Simulation summary

* CdSnBi₂ (I4̄2d): HISS volume 37.4 Å³/atom
* Mg₄CdSSe₄ (Imm2): r²SCAN mean electron mass 0.22 m_e